- Zn2InAs (P63/mmc, #194), at a pressure of 2 GPa: DFT (r2SCAN) density of states within about 0.2 eV of the Fermi energy 0.318 states/eV per atom
- Cd3ZnO4 (P-6m2): DFT (PBE) (remark: doubtful) density of states within about 0.2 eV of the Fermi energy 0.029 states/eV per atom
- fcc ruthenium metal: WC density of states within about 0.2 eV of the Fermi energy 1.051 states/eV per atom, mean Fermi velocity ⟨vF⟩ 6.949 10⁵ m/s
- WC-type VN (P-6m2): DFT (r2SCAN) (remark: doubtful) density of states within about 0.2 eV of the Fermi energy 0.123 states/eV per atom